{"formula": "Pb2WO5", "sg": "C2/m", "xc": "r2SCAN+U", "volume [Å³/atom]": 17.6}
{"formula": "TlSe-type In0.5Ga0.5Te", "sg": "I4/mcm, no. 140", "xc": "r2SCAN", "volume [Å³/atom]": 30.9}
{"formula": "NaCo2S4", "sg": "Pm, no. 6", "xc": "r2SCAN", "volume [Å³/atom]": 18.1}
{"formula": "Hg2ZnTeSe2", "sg": "Cmc2_1, no. 36", "xc": "r2SCAN+rVV10", "volume [Å³/atom]": 28.4}
{"formula": "Cu2ZnSiSe3S", "sg": "Cm", "xc": "r2SCAN", "volume [Å³/atom]": 20.2}
{"formula": "MgGa2Se2S2", "sg": "R-3m, no. 166", "xc": "r2SCAN+rVV10", "volume [Å³/atom]": 22.5}
{"formula": "SbO2(OH)", "sg": "P21/c", "xc": "r2SCAN", "volume [Å³/atom]": 11.0}
{"formula": "Ni3Cu", "sg": "I4/mmm, no. 139", "xc": "r2SCAN", "volume [Å³/atom]": 10.7}